Calculated properties

| crystal | space group | system | functional | result |
|---|---|---|---|---|
| SnSi3Ge4 | Amm2 | +2.4% biaxial strain in the (010) plane | GFN1-xTB (tight binding) | strain energy 10.82 meV/atom; mean in-plane stress σ∥ (positive = tensile) 2.910 GPa |
| In3GaN3As | Pm | -3.6% uniaxial strain along [100] | GFN1-xTB (tight binding) | strain energy 7.117 meV/atom; axial stress under uniaxial loading (tensile positive) -3.527 GPa |
| Al2TaNbO8 | Cm | +3.6% biaxial strain in the (001) plane | PET-MAD-S 1.6 (machine-learned potential) | strain energy 33.84 meV/atom; mean in-plane stress σ∥ (positive = tensile) 11.98 GPa |
| TaSnSe4 | - | free-standing 2D crystal, -3% uniaxial strain along a shortest lattice vector | CHGNet 0.3.0 (machine-learned potential) | strain energy 2.265 meV/atom; uniaxial stress as force per unit width (positive for tension) -0.565 N/m |
| Sn2Ge2Se5S3 | - | free-standing 2D crystal, -1.2% biaxial strain in its plane | GGA-PBEsol | strain energy 3.542 meV/atom; mean in-plane 2D stress (positive = tensile) -1.217 N/m |
| AgCu3O2 | Cmce | -1% uniaxial strain along [100] | GGA-PBEsol | strain energy 0.166 meV/atom; axial stress under uniaxial loading (tensile positive) -0.341 GPa |
| WSTe | P-6m2 | +1.2% uniaxial strain along [11-20] | MACE-MPA-0+D3(BJ) (machine-learned potential) | strain energy 1.318 meV/atom; axial stress under uniaxial loading (tensile positive) 1.653 GPa |
| Al3PAs2 | Imm2 | -1% uniaxial strain along [010] | PET-OMAD-S (machine-learned potential) | strain energy 0.696 meV/atom; axial stress under uniaxial loading (tensile positive) -1.017 GPa |
| SrAl2HfO6 | Imm2 | -3% uniaxial strain along [100] | GGA-PBE | strain energy 8.120 meV/atom; axial stress under uniaxial loading (tensile positive) -8.096 GPa |
| Co4GeSi3 | R3 | -3% biaxial strain in the (10-10) plane, other dimensions held | PET-MAD-S 1.6 (machine-learned potential) | strain energy 31.66 meV/atom; mean in-plane stress σ∥ (positive = tensile) -17.14 GPa |
| rock salt lead telluride | - | +1% uniaxial strain along [001] | optB88-vdW | strain energy 1.094 meV/atom; axial stress under uniaxial loading (tensile positive) 0.929 GPa |
| CoPd2Ni3 | C2 | -3% uniaxial strain along [001], other dimensions held | EAM (force field) | strain energy 8.024 meV/atom; axial stress under uniaxial loading (tensile positive) -7.134 GPa |
| SnS2 | - | sheet, +3% biaxial strain in its plane | GGA-PBEsol | strain energy 18.11 meV/atom; mean in-plane 2D stress (positive = tensile) 2.315 N/m |
| Na4Mg2SeS3 | Fmm2 | +3% uniaxial strain along [010] | GGA-PBEsol | strain energy 2.584 meV/atom; axial stress under uniaxial loading (tensile positive) 1.212 GPa |
| Fe4CoPtNi4 | Pm | +4.5% biaxial strain in the (001) plane | EAM (force field) | strain energy 37.76 meV/atom; mean in-plane stress σ∥ (positive = tensile) 10.30 GPa |
| IrSi | P213 | +0.5% uniaxial strain along [001] | GGA-PBEsol | strain energy 0.242 meV/atom; axial stress under uniaxial loading (tensile positive) 1.217 GPa |
| Nb5C2N3 | R-3m | +2.4% biaxial strain in the (0001) plane | SevenNet-l3i5 (machine-learned potential) | strain energy 13.92 meV/atom; mean in-plane stress σ∥ (positive = tensile) 8.174 GPa |
| Ba2HfTaO6 | P4/mmm | -2.4% uniaxial strain along [001] | GGA-PBE | strain energy 8.614 meV/atom; axial stress under uniaxial loading (tensile positive) -8.107 GPa |
| Cd8SSe4Te3 | P3m1 | +1% biaxial strain in the (0001) plane | PET-OMAD-S (machine-learned potential) | strain energy 1.417 meV/atom; mean in-plane stress σ∥ (positive = tensile) 0.749 GPa |
| Li2ZnOSe | P4/mmm | +1.2% uniaxial strain along [100] | MACE-MPA-0 (machine-learned potential) | strain energy 0.512 meV/atom; axial stress under uniaxial loading (tensile positive) 1.025 GPa |
| W2MoS3Se3 | - | free-standing 2D crystal, +3.6% uniaxial strain in its plane, at right angles to a shortest lattice vector, other dimensions held | GGA-PBEsol | strain energy 14.48 meV/atom; uniaxial stress as force per unit width (positive for tension) 4.326 N/m |
| Ga2S2Se | Imm2 | -1.2% biaxial strain in the (100) plane | PET-MAD-S 1.6 (machine-learned potential) | strain energy 1.757 meV/atom; mean in-plane stress σ∥ (positive = tensile) -1.064 GPa |
| open-framework silicon (Si24) | - | -1.2% uniaxial strain along [010] | Tersoff (force field) | strain energy 1.194 meV/atom; axial stress under uniaxial loading (tensile positive) -1.435 GPa |
| La2Ru6SiGe3 | P-6m2 | -3.6% biaxial strain in the (0001) plane | PET-MAD-S 1.6 (machine-learned potential) | strain energy 32.15 meV/atom; mean in-plane stress σ∥ (positive = tensile) -9.050 GPa |